DFT results

monoclinic MgWO4(110) with a rhombohedral LaSb5O12(10-14) overlayer by r2SCAN+rVV10 -> interfacial work of separation 1.04 J/m², minimum interfacial distance 2.02 Å, interfacial dipole shift -1.02 eV
orthorhombic Sr2In2O5(100) grown on cubic BaSnO3(100) by r2SCAN+rVV10 with HSE06 band edges -> valence band step from BaSnO3 to Sr2In2O5 2.43 eV, conduction band step from BaSnO3 to Sr2In2O5 2.15 eV
hexagonal TaS2(0001)/hexagonal MoS2(0001) stack by r2SCAN+rVV10 with HSE06 band edges (remark: this method failed a lab check: a barrier's change between two metals on one substrate) -> n-type barrier height 1.23 eV, p-type barrier height 0.220 eV
cubic SrMg(110)/half-Heusler ZrCoBi(110) stack by r2SCAN+rVV10 with HSE06 band edges (remark: this method failed a lab check: a barrier's change between two metals on one substrate) -> n-type barrier height 0.480 eV, p-type barrier height 0.816 eV